DFT results

[rev-vdW-DF2] SiO2(101) (α-cristobalite, 4.9 single silanols/nm²), band of the O-H stretch of weakly hydrogen-bonded OH bonded to Si (one mode per cell) at the reacting site before the step Hf-O-H* + SiMe3(NMe2) → Hf-O-SiMe3* + HNMe2 (earlier: HfCl4 binds at O-H and loses Cl as HCl, then H2O replaces the grafted group's Cl with OH, releasing HCl (three times)), cell area 1.6 nm² (remark: such values missed their lab check in r2SCAN+rVV10): harmonic wavenumber = 3530 cm^-1